DFT results

- Si(100)-(2×1), with one H on each dimer atom, etch step (*Si)2(*SiH)SiBr + Br2(g) → (*Si)2SiBr2 + *SiHBr (Br2 breaking the Si-Si dimer bond), 1.18 nm² cell: r²SCAN+rVV10 zero-point energy correction to the barrier relative to the adsorbed reactant -0.02 eV, zero-point vibrational energy (ZPVE) contribution to the transition state energy relative to isolated reactants 0.00 eV, zero-point energy correction to the adsorption energy prior to reaction 0.01 eV
- α-cristobalite SiO2(101) surface with 4.9 single silanol groups/nm², reaction O-AlMe2* + glycol → O-AlMe(OCH2CH2OH)* + CH4 (co-reactant's ligand exchange; following O-H* + AlMe3 → O-AlMe2* + CH4; the grafted Al is bonded to one O and one OH of the surface), cell area 1.63 nm²: r²SCAN+rVV10 ZPE correction to the activation energy relative to the adsorbed state -0.08 eV, ZPE contribution to the barrier height measured from the separated reactants -0.09 eV, change in zero-point energy from isolated reactants to isolated products -0.04 eV
- clean GaN(10-10), reaction PH3(g) → PH2* + H* (dissociative adsorption; PH2 goes to the Ga atom and H to the N atom) at two bonded surface atoms (bare Ga and bare N), 1.32 nm² cell: r²SCAN+rVV10 ZPE correction to the activation barrier, relative to the adsorbed state -0.10 eV, zero-point vibrational energy (ZPVE) correction to the TS energy, relative to the separated reactants -0.01 eV, ZPE correction to the adsorption energy of the unreacted adsorbed state 0.09 eV, zero-point correction to ΔE_rxn, from the separated reactants to the product 0.15 eV